Simulation summary

Crystal; Space group; measured; Method; Density [g/cm³]; Energy above competing phases [meV/atom]; Cohesive energy [eV/atom]
Mg2SiO4; I-42d, #122; Mg2SiO4 (olivine, Pnma): density = 3.21 g/cm³; r2SCAN; 3.02; 59; 5.80